DFT results

Formula; Symmetry; Case; Method; Remark; Base-10 logarithm of the solid solubility of carbon at 100 °C in atoms per matrix atom; Base-10 logarithm of the solid solubility of carbon at 400 °C in atoms per matrix atom; Base-10 logarithm of the solid solubility of carbon at 800 °C in atoms per matrix atom
Co; P6_3/mmc, no. 194; interstitial C atom, ferromagnetic state, in equilibrium with 1 bar CH4 and 1 bar H2, in the absence of compound formation; PBEsol on rescaled RPBE geometries; the same calculation in RPBE missed its lab check on heats of solution; -16.1; -6.7; -2.0